In6NAs5 [Cm], neutral As vacancy (site 2 of 3), 36-atom supercell by LDA → computed gap between filled and empty levels 0.000 eV
Cd7S4Se2Te [R3m], neutral S-on-Se antisite (site 2 of 2), 42-atom cell by SOGGA → computed gap between filled and empty levels 0.000 eV